r²SCAN predicts that As_Ga at the As core of the 90° Shockley partial dislocation in GaAs (gallium(III) arsenide) (F4̄3m) (Burgers vector 1/6⟨112⟩, line along ⟨110⟩, glide plane (111), core structure: glide set, with the double-period reconstruction, one defect per 16.0 Å of line) has a d_min(As–X) in bulk, X = any neighboring atom, charge state +1 of 2.55 Å, a q_Löwdin(As), bulk, defect charge +1 of 0.22 e and a Hirshfeld magnetic moment of As in the bulk in charge state +1 of 0.07 μ_B.